Calculated properties

half-Heusler MgCuSb
functional: DFT (r2SCAN)
a-axis lattice constant: 6.186 angstrom
experimental value: a = 6.15 Å

Li-Ta co-doped wurtzite AlN with 8.33% Li and 8.33% Ta on the cation sites, stress-free, one quasi-random Al40Li4Ta4N48 cell
functional: DFT (r2SCAN)
remark: not checked against measurements
unit-cell parameter a: 3.167 angstrom
cell parameter c: 4.961 angstrom

rock salt Al0.75Sc0.25N with Hf on 12.5% of the cation sites and compensating vacancies on 4.17% of the cation sites, stress-free, one quasi-random Al28Sc12Hf6N48 cell
functional: DFT (LDA)
remark: not checked against measurements
unit-cell parameter a: 4.217 angstrom

ZrO2:Be (Pca2₁, 3.12% cation-site substitution, 1.56% of O sites vacant for charge balance), (001) film at +2% biaxial strain, one quasi-random Zr31BeO63 cell
functional: DFT-PBEsol
remark: not checked against measurements
unit-cell parameter a: 5.358 angstrom
cell parameter b: 5.170 angstrom
cell parameter c: 5.007 angstrom